Simulation summary

PBEsol predicts that InGa4N5 (space group No. 71) has an effective mass of electrons of 0.26 m_e.